DFT results

We ran PET-OMat-S (machine-learned potential) on Na2PbI4 in Cmmm, orthorhombic and found that its B_0 is 9 GPa.
When AgCuHgSnS4 in I-4, tetragonal is calculated with r2SCAN+SOC, the heat of formation is -0.37 eV/atom.
When MgCdSn2P4 in I-4 is calculated with r2SCAN+SOC, the cell volume per atom is 25.2 Å³ per atom.
When CdGaAsSe in R3m, rhombohedral (on the lattice of CdGaAsS) is calculated with HSE06 hybrid DFT, the calculated direct gap E_g,dir is 1.334 eV.